Calculated properties

Crystal	Case	Functional	Remark	Result
gaseous SiMe2(NH2)2	name: diaminodimethylsilane	binary-encounter-Bethe (BEB) theory on G0W0 levels//ωB97X-D3(BJ)	this method missed its lab check	peak total electron-impact ionisation cross-section 15.5 Å²
gaseous Ir(CO)3(NO)	name: tricarbonyl(nitrosyl)iridium	binary-encounter-Bethe (BEB) theory on G0W0 levels//ωB97X-D3(BJ)	not checked against measurements	peak total electron-impact ionisation cross-section 18.1 Å²; E(σ_max) for electron-impact ionization 88 eV
gaseous Fe(CO)2(NO)	name: dicarbonyl(nitrosyl)iron	binary-encounter-Bethe (BEB) theory on G0W0 levels//ωB97X-D3(BJ)	not checked against measurements; spin-contaminated	peak total electron-impact ionisation cross-section 13.4 Å²; E(σ_max) for electron-impact ionization 98 eV
gaseous MoCp2Me2	name: bis(cyclopentadienyl)dimethylmolybdenum	binary-encounter-Bethe (BEB) theory on G0W0 levels//ωB97X-D3(BJ)	not checked against measurements	peak total electron-impact ionisation cross-section 39.3 Å²; E(σ_max) for electron-impact ionization 68 eV
gaseous GaCl(PH3)	name: chloro(phosphine)gallium	binary-encounter-Bethe (BEB) theory on Hartree-Fock orbitals with an ωB97M-V threshold	this method missed its lab check	peak total electron-impact ionisation cross-section 11.4 Å²
gaseous LaCl2(OSiMe3)	name: dichloro(trimethylsiloxo)lanthanum	binary-encounter-Bethe (BEB) theory on Hartree-Fock orbitals with an ωB97M-V threshold	not checked against measurements	peak total electron-impact ionisation cross-section 24.3 Å²; E(σ_max) for electron-impact ionization 72 eV
gaseous BH2(NEt2)	name: (diethylamino)borane	binary-encounter-Bethe (BEB) theory on Hartree-Fock orbitals with an ωB97M-V threshold	this method missed its lab check	peak total electron-impact ionisation cross-section 15.0 Å²
gaseous Zr(SiMe3)(OMe)3	name: trimethoxo(trimethylsilyl)zirconium	binary-encounter-Bethe (BEB) theory on G0W0 levels//ωB97X-D3(BJ)	not checked against measurements	peak total electron-impact ionisation cross-section 34.1 Å²; E(σ_max) for electron-impact ionization 72 eV
gaseous Si(NH2)(OMe)	name: amido(methoxo)silicon	binary-encounter-Bethe (BEB) theory on G0W0 levels//ωB97X-D3(BJ)	this method missed its lab check	peak total electron-impact ionisation cross-section 11.0 Å²
gaseous SiH3(CH2tBu)	name: (neopentyl)silane	binary-encounter-Bethe (BEB) theory on G0W0 levels//ωB97X-D3(BJ)	this method missed its lab check	peak total electron-impact ionisation cross-section 19.1 Å²
gaseous IBr	name: iodine monobromide	binary-encounter-Bethe (BEB) theory on G0W0 levels//ωB97X-D3(BJ)	this method missed its lab check	peak total electron-impact ionisation cross-section 9.73 Å²
gaseous OsO	name: osmium monoxide	binary-encounter-Bethe (BEB) theory on G0W0 levels//ωB97X-D3(BJ)	not checked against measurements; a ground state's spin is unsure; spin-contaminated; lacks the spin-orbit correction	peak total electron-impact ionisation cross-section 8.25 Å²; E(σ_max) for electron-impact ionization 71 eV
gaseous GeFBr	name: bromofluorogermylene	binary-encounter-Bethe (BEB) theory on Hartree-Fock orbitals with an ωB97M-V threshold	this method missed its lab check	peak total electron-impact ionisation cross-section 7.85 Å²
gaseous SbHF	name: fluorohydridoantimony	binary-encounter-Bethe (BEB) theory on G0W0 levels//ωB97X-D3(BJ)	this method missed its lab check	peak total electron-impact ionisation cross-section 5.94 Å²
gaseous WCl5(NCMe)	name: (acetonitrile)pentachlorotungsten	binary-encounter-Bethe (BEB) theory on G0W0 levels//ωB97X-D3(BJ)	not checked against measurements	peak total electron-impact ionisation cross-section 29.9 Å²; E(σ_max) for electron-impact ionization 68 eV
gaseous Zr(NMe2)3(O2CH)	name: tris(dimethylamido)(formato)zirconium	binary-encounter-Bethe (BEB) theory on G0W0 levels//ωB97X-D3(BJ)	not checked against measurements	peak total electron-impact ionisation cross-section 36.5 Å²; E(σ_max) for electron-impact ionization 76 eV
gaseous CrS2	name: chromium disulfide	binary-encounter-Bethe (BEB) theory on G0W0 levels//ωB97X-D3(BJ)	not checked against measurements; spin-contaminated	peak total electron-impact ionisation cross-section 12.0 Å²; E(σ_max) for electron-impact ionization 66 eV
gaseous GeH(OH)	name: hydrido(hydroxo)germanium	binary-encounter-Bethe (BEB) theory on Hartree-Fock orbitals with an ωB97M-V threshold	this method missed its lab check	peak total electron-impact ionisation cross-section 5.68 Å²
gaseous SiFClI2	name: chlorofluorodiiodosilane	binary-encounter-Bethe (BEB) theory on Hartree-Fock orbitals with an ωB97M-V threshold	this method missed its lab check	peak total electron-impact ionisation cross-section 15.7 Å²
gaseous Sb(OMe)3	name: trimethoxoantimony	binary-encounter-Bethe (BEB) theory on Hartree-Fock orbitals with an ωB97M-V threshold	this method missed its lab check	peak total electron-impact ionisation cross-section 16.2 Å²
gaseous Al(CH2SiMe3)Cl2	name: dichloro(trimethylsilylmethyl)aluminium	binary-encounter-Bethe (BEB) theory on G0W0 levels//ωB97X-D3(BJ)	this method missed its lab check	peak total electron-impact ionisation cross-section 25.3 Å²
gaseous SiF4(py)	name: tetrafluoro(pyridine)silicon	binary-encounter-Bethe (BEB) theory on G0W0 levels//ωB97X-D3(BJ)	this method missed its lab check	peak total electron-impact ionisation cross-section 18.9 Å²
gaseous TiClBr2	name: dibromochlorotitanium	binary-encounter-Bethe (BEB) theory on G0W0 levels//ωB97X-D3(BJ)	not checked against measurements	peak total electron-impact ionisation cross-section 15.2 Å²; E(σ_max) for electron-impact ionization 66 eV
gaseous CoCp(thf)	name: (cyclopentadienyl)(tetrahydrofuran)cobalt	binary-encounter-Bethe (BEB) theory on G0W0 levels//ωB97X-D3(BJ)	not checked against measurements	peak total electron-impact ionisation cross-section 31.1 Å²; E(σ_max) for electron-impact ionization 78 eV